DFT results

Formula, Space group, System, Method, Remark, Result
tetragonal Zn₄W₂Ti₅Hf, "I4/mmm, #139", -, r2SCAN meta-GGA, -, lowest ω_opt(Γ) (< 0 if imaginary) 76.37 cm^-1
HfIn3N4, Pm-3m, -, DFT (PBEsol), -, ΔE_f -0.2 eV per atom
orthorhombic Al₅As₃O₃, "Pmm2, #25", -, DFT (PBEsol), -, lowest ω_opt(Γ) (< 0 if imaginary) 66.62 cm^-1
monoclinic Ta₆O, "C2/m, #12", at a pressure of 20 GPa, DFT (PBEsol), -, DOS within ~0.2 eV of E_F 0.493 states/eV per atom
tetragonal Sr₄As₂N, "I4/mmm, #139", lattice fixed to that of Sr₄Au₂N, HISS, -, DOS within ~0.2 eV of E_F 0.642 states/eV per atom
tetragonal Ga₂Y₄O, "I4/mmm, #139", -, WC, -, calculated E_gap 0.0 eV
rhombohedral AlIn₃As₃Sb, "R3m, #160", -, r2SCAN meta-GGA, doubtful, c-axis phonon thermal conductivity κ_ph at T = 300 K 8.683 W/m-K
La2Te3, R-3c, -, DFT (PBEsol), -, static dielectric constant 18
rhombohedral Zn₆MgTe₇, "R3m, #160", -, PET-OMat-S (machine-learned potential), -, "lowest ω_opt(Γ) (< 0 if imaginary) 19.41 cm^-1; lattice thermal conductivity at 300 K, averaged over x, y and z 10.23 W/m-K; κ_lat ⊥ c at 300 K 10.31 W/m-K; c-axis phonon thermal conductivity κ_ph at T = 300 K 10.07 W/m-K; orientation-averaged phonon thermal conductivity at 300 K for isotopically pure material 10.53 W/m-K"
trigonal Zn₄Hg₂S₃Se₃, "P3m1, #156", -, SOGGA, -, ΔE_f -0.5 eV per atom
tetragonal GaYCu₂Se₄, "I4̄2m, #121", -, N12, -, calculated E_gap 1.2 eV
tetragonal In₂Ru₂LaC, "P4/mmm, #123", -, HSE06 hybrid DFT, -, lowest ω_opt(Γ) (< 0 if imaginary) 65.37 cm^-1
monoclinic Ga₂Ca₃P₄, "C2/c, #15", -, r2SCAN+SOC, -, volume 22 A^3/atom
tetragonal Ni₄Pd₃Co, "P4/mmm, #123", -, HSE06 hybrid DFT, doubtful: the cell isn't fully relaxed, magnetic moment per atom 0.9 Bohr magnetons per atom
monoclinic Sn₃TiSe₈, "P2/m, #10", "uniaxial [100] strain of +3.6%, laterally clamped", rev-vdW-DF2, -, DOS within ~0.4 eV of E_F 0.351 states/eV per atom; elastic strain energy 9.513 meV per atom; uniaxial tensile stress (negative in compression) 3.153 GPa
4H-silver, "P6₃/mmc, #194", -2.4% uniaxial deformation along [112̄0], HSE06 hybrid DFT, -, lowest ω_opt(Γ) (< 0 if imaginary) 40.73 cm^-1
tetragonal VTiGe, "I4/mmm, #139", "uniaxial [100] strain of +1%, laterally clamped", r2SCAN meta-GGA, without LO-TO splitting, highest-frequency Γ mode without LO–TO splitting 316 cm^-1
cubic PtCuSb, "F4̄3m, #216", -, DFT (PBEsol), -, "DOS within ~0.2 eV of E_F 0.460 states/eV per atom; mean Fermi speed 8.781 10⁵ m/s; direction-averaged Drude plasma frequency 7.085 eV; product of resistivity and electron mean free path, averaged over directions 8.618 10⁻¹⁶ Ω m²"
CdHgZnSe3, Pmm2, -, r2SCAN meta-GGA, -, crystallographic density D_x 6.344 g/cc; average nearest-neighbour interatomic distance 2.525 Å; unit cell dimension a 4.215 Å; b-axis length 12.70 Å; unit-cell edge length c 6.015 Å; average Se-site bond length (4 nearest neighbors) 2.596 Å
K2Pd3Te4, Fmmm, -, HLE17, -, hole conductivity effective mass (directional harmonic mean) 0.779 m0
orthorhombic Tl₂H₂I₃Br, "Fmm2, #42", ε_biax = -1% in the (001) plane, DFT-LDA, -, volume 28 A^3/atom
tetragonal PtY₂O₂, "I4/mmm, #139", -, WC, doubtful, DOS within ~0.2 eV of E_F 0.006 states/eV per atom
tetragonal Cs₂Mg₂PBi, "P4mm, #99", -, PET-MAD-S 1.6 (machine-learned potential), -, "lowest ω_opt(Γ) (< 0 if imaginary) 51.69 cm^-1; lattice thermal conductivity at 300 K, averaged over x, y and z 1.813 W/m-K; κ_lat ⊥ c at 300 K 2.386 W/m-K; c-axis phonon thermal conductivity κ_ph at T = 300 K 0.666 W/m-K; orientation-averaged phonon thermal conductivity at 300 K for isotopically pure material 1.825 W/m-K"
Li2In, Cmcm, -, HSE12, -, volume 19 A^3/atom
orthorhombic Si₆SnC₂Ge₃, "Fmm2, #42", -, HSE12s, -, hole conductivity effective mass (directional harmonic mean) 0.396 m0; G_H 63.27 GPa; Hill-averaged Young's modulus 157.3 GPa; highest Gamma-point phonon wavenumber of the calculated cell 731.5 cm^-1; excess enthalpy over a mechanical mixture of Fmm2 Si₂CGe and Fmm2 Si₂SnGe 4.288 meV per atom; Hill-averaged Poisson ratio 0.243
tetragonal AuNb, "P4/nmm, #129", -, DFT (PBEsol), -, C44 56.31 GPa
triclinic GaAlLi₂S₃Se, "P1, #1", -, r2SCAN+D3(BJ)-ATM, -, mean clamped-ion dielectric constant 4.482; long-wavelength index of refraction (isotropic average) 2.117
Al2B3N5, R3m, at 20 GPa, DFT (PBEsol), -, volume 7 A^3/atom
TlFeB2O6, R-3, -, r2SCAN meta-GGA, not the ground state, ΔE_f -1.9 eV per atom
cubic CsO₄Br, "F4̄3m, #216", lattice fixed to that of CsO₄Cl, SevenNet-l3i5 (machine-learned potential), without LO-TO splitting, highest-frequency Γ mode without LO–TO splitting 834 cm^-1
CuAu-ordered GaInP₂, "P4̄m2, #115", +1% uniaxial deformation along [001], MACE-MPA-0 (machine-learned potential), -, elastic strain energy 0.495 meV per atom; uniaxial tensile stress (negative in compression) 0.667 GPa
cubic Al₂Lu₆O, "Fm3̄m, #225", -, HSE06 hybrid DFT, -, calculated E_gap 0.0 eV